First-principles data

PBEsol predicts that the neutral point defect V$_{\mathrm{S}}$ in PbCd$_2$STe$_2$ (P3m1) (24-atom supercell) has a theoretical gap between filled and empty levels of 0.331 eV.